Simulation summary

We ran rVV10 on C4Br2F6Te [C2/c] (at 4.5 GPa) and found that its electron band mass is 2.92 m_e.
When La3LuIn4 [P4/mmm] is calculated with MGGAC, the near-Fermi-level density of states (DOS, window half-width ≈ 0.2 eV) is 0.398 states/eV per atom.